DFT results

crystal	space group	method	atomic volume [Å³ per atom]
CoRb₃H₆	Fm-3m, No. 225	r²SCAN	15.3